{"formula": "Al2CoSi2", "sg": "C2/m, #12", "xc": "TM", "near-Fermi-level density of states (DOS, window half-width ≈ 0.2 eV) [states/eV per atom]": 0.292}
{"formula": "Zr5TaGe4", "sg": "P4/m", "xc": "GGA-PBEsol", "remark": "doubtful: the k-mesh, or the interpolation on it, may be too coarse", "near-Fermi-level density of states (DOS, window half-width ≈ 0.2 eV) [states/eV per atom]": 0.653}
{"formula": "Lu4NO3", "sg": "Pm-3m, #221", "xc": "GAM", "near-Fermi-level density of states (DOS, window half-width ≈ 0.2 eV) [states/eV per atom]": 0.352, "isotropic shear modulus μ (Hill approximation) [GPa]": 66.71, "Young's modulus (Voigt–Reuss–Hill average) [GPa]": 169.8, "c11 [GPa]": 229.6, "c12 [GPa]": 71.74, "c44 [GPa]": 59.61}
{"formula": "As4Ca3Hg2", "sg": "C2/m, #12", "xc": "r²SCAN", "near-Fermi-level density of states (DOS, window half-width ≈ 0.2 eV) [states/eV per atom]": 0.072, "isotropic shear modulus μ (Hill approximation) [GPa]": 25.88, "Young's modulus (Voigt–Reuss–Hill average) [GPa]": 66.42, "polycrystalline Poisson's ratio ν (Hill average)": 0.283, "longitudinal wave velocity of the polycrystalline aggregate [km s⁻¹]": 3.685, "transverse wave speed c_T in a polycrystalline solid [km s⁻¹]": 2.027}
{"formula": "Au2Sc3Sn2Zn2", "sg": "Cm, #8", "xc": "optB88-vdW", "near-Fermi-level density of states (DOS, window half-width ≈ 0.2 eV) [states/eV per atom]": 0.568}
{"formula": "hexagonal niobium diboride", "xc": "HSE06", "near-Fermi-level density of states (DOS, window half-width ≈ 0.2 eV) [states/eV per atom]": 0.276, "⟨v_F⟩ [10⁵ m/s]": 10.34}
{"formula": "ScMg5", "sg": "Cm", "case": "at 1 GPa", "xc": "LDA", "near-Fermi-level density of states (DOS, window half-width ≈ 0.2 eV) [states/eV per atom]": 0.698}
{"formula": "Co (cobalt)", "sg": "Pm-3n, #223", "lab value": "Co (phase not stated): ordered moment 1.71 μB (for Co, net of 3d and 4s parts, neutron diffraction)", "xc": "OFR2", "near-Fermi-level density of states (DOS, window half-width ≈ 0.2 eV) [states/eV per atom]": 1.177, "near-E_F spin polarization [%]": -78.18, "maximum atom-resolved spin moment [μB]": 1.744}